formula	space group	theory	E_mix (ref. Hf2ZrS3Se3 and Ti2ZrS3Se3, both R3) [meV per atom]
HfTiZrS3Se3	No. 146	HSE06+D3	6.992